First-principles data

PBE predicts that Co₃NiB₂ (space group Fmm2) has a lattice constant a of 4.197 Å, a cell parameter along the b axis of 7.059 Å, a lattice parameter c of 7.026 Å, a crystal density of 8.203 g/cm^3, a mean NN distance of 2.120 Å and a closest atom–atom distance of 2.099 Å.

r2SCAN+D3(BJ) predicts that a Sb-for-Te substitution in MoSeTe (space group P6̄m2) (1/8 substitution) has a lattice constant a of 3.400 Å, a lattice parameter c of 13.63 Å, an average distance from the dopant site to its 3 nearest neighbors of 2.758 Å and a per-atom volume change ΔV/V_0 of -0.335 %.

r2SCAN+D3(BJ) predicts that As substituting for Se (1-fold site) in AgP2BiSe6 (space group R-3) (1 in 24) has a lattice constant a of 6.651 Å, a lattice parameter c of 40.00 Å, a mean dopant–nearest-neighbour distance of 2.271 Å and a per-atom volume change ΔV/V_0 of -0.181 %.

PBEsol predicts that SrCl₂ (space group Pnnm) has a lattice constant a of 6.604 Å, a cell parameter along the b axis of 6.654 Å, a lattice parameter c of 4.446 Å, a crystal density of 2.695 g/cm^3, a mean NN distance of 2.872 Å and a closest atom–atom distance of 2.872 Å. In the lab, SrCl2 (fluorite, Fm-3m) shows a density of 3.052 g/cm³ (300 K, X-ray).

PBE predicts that anatase-type ZrO₂ has a lattice constant a of 4.032 Å, a lattice parameter c of 10.77 Å, a crystal density of 4.674 g/cm^3, a mean NN distance of 2.084 Å and a closest atom–atom distance of 2.084 Å. As measured, ZrO2 (phase not stated) has a density of 5.9 g/cm³ (ceramic, printed as specific gravity).

PBE gives InScAl2N4 (space group Pm) a lattice constant a of 5.446 Å, a cell parameter along the b axis of 3.323 Å, a lattice parameter c of 5.707 Å, a crystal density of 4.337 g/cm^3, a mean NN distance of 1.957 Å and an average distance d_avg from Sc to the 4 nearest atoms of 2.076 Å.

r²SCAN predicts that a Mg-for-Na substitution in NaH (space group Fm3̄m) (1/16 substitution) has a lattice constant a of 4.786 Å, an average distance from the dopant site to its 6 nearest neighbors of 2.091 Å and a per-atom volume change ΔV/V_0 of 0.012 %.

PBE gives an As-for-Te substitution in MgTe (space group Cmc2₁) (+1.5% biaxial strain in the (101̄0) plane, 1/16 doping) a lattice constant a of 4.676 Å, a cell parameter along the b axis of 7.751 Å, a lattice parameter c of 7.612 Å, an average distance from the dopant site to its 4 nearest neighbors of 2.665 Å and a per-atom volume change ΔV/V_0 of -1.451 %.

PBE gives a Cd-for-Li substitution in LiGaAsI (space group R3m) (doped with 25% cadmium) a lattice constant a of 4.246 Å, an average distance from the dopant site to its 4 nearest neighbors of 2.848 Å and a per-atom volume change ΔV/V_0 of 6.212 %.

PBEsol predicts that Au₄Ag (space group P1̄) has a lattice constant a of 2.882 Å, a cell parameter along the b axis of 4.973 Å, a lattice parameter c of 6.449 Å, a crystal density of 17.59 g/cm^3, a mean NN distance of 2.861 Å and an average distance d_avg from Au to the 12 nearest atoms of 2.881 Å.

PBEsol predicts that an Al-for-Si substitution (site 1 of 2) in 4H-SiC (+1% biaxial strain in the (0001) plane, 1/16 doping) has a lattice constant a of 3.110 Å, a lattice parameter c of 10.14 Å, an average distance from the dopant site to its 4 nearest neighbors of 1.986 Å and a per-atom volume change ΔV/V_0 of 0.597 %.

PBEsol predicts that a C-for-N substitution in ordered Ga₀.₂₅Al₀.₇₅N (space group P4̄3m) (doped with 6.25% carbon) has a lattice constant a of 4.422 Å, an average distance from the dopant site to its 4 nearest neighbors of 1.957 Å and a per-atom volume change ΔV/V_0 of 1.078 %.

PBEsol gives Si₁₂CN₁₅ (space group Pm) a lattice constant a of 7.626 Å, a cell parameter along the b axis of 5.859 Å and a lattice parameter c of 7.658 Å.

PBE gives a Zn-for-Mn substitution (site 1 of 2) in SrMn₂O₄ (space group C2/c) (1/8 substitution) a lattice constant a of 8.649 Å, a cell parameter along the b axis of 9.874 Å, a lattice parameter c of 6.050 Å, an average distance from the dopant site to its 4 nearest neighbors of 2.007 Å and a per-atom volume change ΔV/V_0 of 0.347 %.

PBE+D3(BJ) gives ordered In₀.₅Ga₀.₅Se (space group P3m1) a lattice constant a of 3.893 Å, a lattice parameter c of 16.25 Å, a crystal density of 5.333 g/cm^3, a mean NN distance of 2.570 Å and a mean interlayer distance of 8.125 Å.

PBE gives a Cu-for-Cd substitution (3-fold site) in Cd₂AsCl (space group P3m1) (25% Cu-doped, at a (0001) biaxial strain of -1.2% (ordered structure's axes)) a lattice constant a of 4.454 Å and an average distance from the dopant site to its 3 nearest neighbors of 2.572 Å.